Calculated properties

r2SCAN+D4 run on C2H9N4O4P (Cc), at 3 GPa (remark: doubtful) finished: hole mass (harmonic mean over directions) = 4.230 m_e
PET-OMat-S (machine-learned potential) run on cadmium silicon arsenide (Fdd2) finished: volume = 24.8 Å³ per atom
PBEsol+DMFT run on MnCo2Al3 (I4/mmm) finished: largest lasting moment of a d shell in the paramagnet = 1.903 μB, largest instantaneous moment of a d shell = 2.515 μB, mass enhancement of the quasiparticles = 2.977
MACE-MPA-0 (machine-learned potential) run on TiNi2 (Fd-3m) finished: bulk modulus = 178 GPa
r2SCAN+rVV10 run on Ga3B5N5As3 (P3m1), fixed Al3B5N5As3 cell finished: calculated band gap = 0.00 eV
DFT (LDA) run on SrPdF6 (R-3) finished: lowest optical phonon at the zone centre (negative if imaginary) = 107.0 cm⁻¹
DD-PBE0 run on thallium cadmium fluoride (Pm-3m) finished: onset of strong absorption (10 per μm) = 6.894 eV, reflectance at 589 nm = 5.960 %, refractive index at 589 nm = 1.646, extinction coefficient at 589 nm = 0.000, refractive index at 193 nm = 2.018, extinction coefficient at 193 nm = 0.000
DFT-r2SCAN run on RuNiF6 (R-3), fixed FeNiF6 cell finished: net magnetic moment = 0.50 μB per atom